According to HSE06, monoclinic PuScRb₂Te₄ [P2/m] has a computed least direct gap of 1.70 eV.